- Fe6Ga2N (P4/mmm), Mn substituting for Fe (12-fold site), 1 in 24: r²SCAN length of lattice vector a 3.766 angstrom, unit-cell edge length c 7.448 angstrom, mean dopant–neighbour distance over the 12 closest atoms 2.623 angstrom, change in cell volume per atom 0.528 %
- MoO2, (111) film, about 8 Å thick: PBEsol length of lattice vector a 3.463 angstrom, mean distance to the closest neighbouring atom 2.095 angstrom, thickness t measured between outermost atomic centres 7.048 angstrom
- Ga4P3Sb (P1): r²SCAN length of lattice vector a 3.971 angstrom, lattice parameter b 6.880 angstrom, unit-cell edge length c 6.890 angstrom
- Sr2Zr3O8 (C2/m): r²SCAN length of lattice vector a 11.86 angstrom, lattice parameter b 6.581 angstrom, unit-cell edge length c 5.493 angstrom
- Ca4Ag2ZnGa (R-3m), Cd_Ag, 1 out of 8: r²SCAN length of lattice vector a 5.194 angstrom, unit-cell edge length c 25.56 angstrom, mean dopant–neighbour distance over the 8 closest atoms 3.228 angstrom, change in cell volume per atom 0.637 %
- SrCaHgP2 (Cmc21), Y substituting for Sr, 1 in 6: r²SCAN length of lattice vector a 4.249 angstrom, lattice parameter b 16.67 angstrom, unit-cell edge length c 6.959 angstrom, mean dopant–neighbour distance over the 5 closest atoms 2.913 angstrom, change in cell volume per atom -0.883 %
- Ga5Al3As2Sb6 (Pm): r²SCAN length of lattice vector a 7.353 angstrom, lattice parameter b 4.261 angstrom, unit-cell edge length c 14.02 angstrom
- Ca4Pd2N (I4/mmm): PBEsol length of lattice vector a 4.673 angstrom, unit-cell edge length c 14.57 angstrom, density ρ 4.043 g/cm³, mean distance to the closest neighbouring atom 2.516 angstrom, smallest interatomic separation 2.336 angstrom
- Sr3ScRhO6 (R-3c), Ir_Rh, 1 out of 4: r²SCAN length of lattice vector a 9.680 angstrom, unit-cell edge length c 11.06 angstrom, mean dopant–neighbour distance over the 6 closest atoms 2.074 angstrom, change in cell volume per atom 0.211 %
- WFeCo2 (P4/mmm), Zn_Fe, 1 out of 8: r²SCAN length of lattice vector a 3.557 angstrom, unit-cell edge length c 3.599 angstrom, mean dopant–neighbour distance over the 12 closest atoms 2.563 angstrom, change in cell volume per atom 0.877 %
- Hf3Si, (100) film, about 11 Å thick: PBEsol length of lattice vector a 5.325 angstrom, lattice parameter b 10.78 angstrom, mean distance to the closest neighbouring atom 2.693 angstrom, thickness t measured between outermost atomic centres 9.976 angstrom
- Sr2CaP4 (Fdd2): HSE06 length of lattice vector a 14.21 angstrom, lattice parameter b 17.36 angstrom, unit-cell edge length c 5.654 angstrom, density ρ 3.231 g/cm³, mean distance to the closest neighbouring atom 2.561 angstrom, smallest interatomic separation 2.227 angstrom
- Zr2Ti3C5 (Immm): r²SCAN length of lattice vector a 3.173 angstrom, lattice parameter b 4.513 angstrom, unit-cell edge length c 15.87 angstrom, density ρ 5.644 g/cm³, mean distance to the closest neighbouring atom 2.208 angstrom, smallest interatomic separation 2.174 angstrom
- Sn2PtSe6 (P-31m): r²SCAN+rVV10 length of lattice vector a 6.539 angstrom, unit-cell edge length c 6.132 angstrom
- BaCaLa (P4/nmm): r²SCAN length of lattice vector a 4.028 angstrom, unit-cell edge length c 17.71 angstrom, density ρ 3.655 g/cm³, mean distance to the closest neighbouring atom 3.856 angstrom, smallest interatomic separation 3.628 angstrom
- Ti2Ru3RhAl2 (Pmm2): r²SCAN length of lattice vector a 3.041 angstrom, lattice parameter b 4.268 angstrom, unit-cell edge length c 8.536 angstrom